DFT-PBEsol run on LaCuAl3 [I4mm], on the lattice of LaAuAl3 finished: phonon resistivity ρph perpendicular to c at room temperature = 14.04 micro-ohm cm, phonon-limited resistivity along the c axis at room temperature = 21.51 micro-ohm cm, electron-phonon coupling parameter = 0.234, electron mean free path at room temperature = 14.28 nm